First-principles data

[PET-MAD-S 1.6 (machine-learned potential)] monoclinic MoZrO5 in Pm: min. optical phonon freq. at Γ (imag. as negative) = -288.8 1/cm
[MACE-MPA-0 (machine-learned potential)] AlB2-type HfB2 in P6/mmm, +1.6% biaxial strain in the (0001) plane: min. optical phonon freq. at Γ (imag. as negative) = 363.4 1/cm
[PBEsol] rhombohedral Mg2SSe in R3m: min. optical phonon freq. at Γ (imag. as negative) = 65.31 1/cm
[PET-MAD-S 1.6 (machine-learned potential)] cubic lead hafnate: min. optical phonon freq. at Γ (imag. as negative) = -133.9 1/cm
[MACE-MPA-0 (machine-learned potential)] tetragonal AlMgTi6C2 in P4/mmm: min. optical phonon freq. at Γ (imag. as negative) = 135.0 1/cm
[GFN1-xTB (tight binding)] NbRu3O8 in R-3: min. optical phonon freq. at Γ (imag. as negative) = -201.4 1/cm
[MACE-MPA-0 (machine-learned potential)] rhombohedral GaInAl2O6 in R3: min. optical phonon freq. at Γ (imag. as negative) = 159.8 1/cm
[MACE-MPA-0 (machine-learned potential)] monoclinic TaAsO in P21/c: min. optical phonon freq. at Γ (imag. as negative) = 14.89 1/cm
[GFN1-xTB (tight binding)] AgCuCl2 in P3m1, +1.2% biaxial strain in the (0001) plane: min. optical phonon freq. at Γ (imag. as negative) = 40.48 1/cm
[PBEsol] trigonal ZnMgSe2 in P3m1: min. optical phonon freq. at Γ (imag. as negative) = 37.01 1/cm, mean clamped-ion dielectric constant = 5.929, long-wavelength index of refraction (isotropic average) = 2.435
[PET-OMat-S (machine-learned potential)] ScBCO, 2D sheet, same cell size and shape as InBCO: min. optical phonon freq. at Γ (imag. as negative) = -284.1 1/cm
[PBE] tetragonal Ru2ScKO6 in P4/mmm: min. optical phonon freq. at Γ (imag. as negative) = -219.7 1/cm
[MACE-MPA-0 (machine-learned potential)] cubic silicon nitride (Si3N4) in I-43d, same cell size and shape as Ge3N4: min. optical phonon freq. at Γ (imag. as negative) = 259.5 1/cm
[LDA] 2H-SiGe, (0001)-plane biaxial strain: +2%: min. optical phonon freq. at Γ (imag. as negative) = 56.61 1/cm
[MACE-MPA-0+D3(BJ) (machine-learned potential)] tetragonal AlInSb2 in P-4m2: min. optical phonon freq. at Γ (imag. as negative) = 50.45 1/cm
[PBE] tetragonal NbHf3O8 in P-4m2: min. optical phonon freq. at Γ (imag. as negative) = -69.45 1/cm